First-principles data

Within DFT (PBEsol), YHfNi (#129) is found to have an electronic DOS in a window of about ±0.2 eV centered on the Fermi energy of 0.944 states/eV per atom, an isotropic shear modulus μ (Hill approximation) of 36.96 GPa, an isotropic Young's modulus in the Voigt–Reuss–Hill (VRH) scheme of 97.96 GPa, a C11 of 148.1 GPa, a C12 of 58.24 GPa and a C13 of 69.05 GPa.
Within hybrid DFT (HSE06), a (100) slab of Mn2Fe5Co (#107) (5.9-Å-thick slab) (remark: doubtful: it includes the strain energy of another functional's geometry) is found to have a surface energy σ of 1.78 J m⁻².
Pt substituting for Zn (6-fold site) in Zn2TiO4 (P4322) (1 in 8) was studied in MACE-MPA-0 (machine-learned potential), where its energy of substitution equals 3.85 eV.
The (0001) surface of Cu3Si (P63/mmc) (10.2 Å film) was studied in HSEsol, where its calculated bandgap equals 0.00 eV.
A (001) slab of Rb2CdO2 (#60) (9.4-Å-thick slab) was studied in SevenNet-0 (machine-learned potential), where its surface energy σ equals 0.20 J m⁻².
BaHfAs2O8 (C2/m) was studied in HSE06+BSE, where its binding energy of the lowest zero-momentum exciton equals 1.250 eV, its E_opt (first bright exciton) equals 4.902 eV and its refractive index at 589 nm including excitonic effects equals 1.842.
Fe substituting for Si (site 3 of 3) in 6H-SiC (P63mc) (1 in 24) was studied in hybrid DFT (HSE06), where its energy of substitution equals 4.31 eV.
Within HSEsol, a (11-20) slab of CoPtNi3 (#160) (3.9-Å-thick slab) is found to have an electronic DOS in a window of about ±0.2 eV centered on the Fermi energy of 0.258 states/eV per atom, a spin polarization around the Fermi energy of -1.11 % and a largest atomic spin magnetic moment of 2.259 μB.
Within rev-vdW-DF2, BaZnAl3 (#107) is found to have an electronic DOS in a window of about ±0.4 eV centered on the Fermi energy of 0.333 states/eV per atom.
Within DFT (PBEsol), a neutral carbon antisite on the zinc site (C_Zn) in Nb4AuZnC2 (#187) (relative to the pure elements, supercell of 32 atoms) is found to have a defect formation energy of 2.99 eV.
Sc2CuSe (Cmcm) was studied in r2SCAN+SOC (remark: doubtful: it includes the strain energy of another functional's geometry), where its ΔEf equals -1.05 eV/atom.
Within HISS, a (110) slab of LiGaO2 (#122) (4.7-Å-thick slab) is found to have a calculated bandgap of 5.01 eV. In the lab, bulk LiGaO2 (orthorhombic, Pna21) shows a band gap of 5.6 eV.
The (11-20) surface of CaLa2P (R-3m) (4.0 Å film) was studied in hybrid DFT (HSE06), where its E_vac − EF equals 2.44 eV.
Ti4AuGaC2 (P-6m2) was studied in MACE-MPA-0 (machine-learned potential) (remark: without LO-TO splitting), where its highest optical phonon frequency at Γ equals 514 1/cm.
Within rMS-RPBEl, Ti3Pd2 (#123) is found to have an electronic DOS in a window of about ±0.2 eV centered on the Fermi energy of 0.975 states/eV per atom, a spin polarization around the Fermi energy of 8.20 % and a largest atomic spin magnetic moment of 0.565 μB.
Within WC, a substitutional calcium impurity at the zirconium site (Ca_Zr) in c-Zr3N4 (#220) (substituted fraction x = 1/12) (remark: doubtful: it includes the strain energy of another functional's geometry) is found to have an energy of substitution of 3.60 eV.